{"compound": "NaRhSe2", "space_group": "R3m", "method": "revTPSS", "average volume per atom [Å3/atom]": 20.7}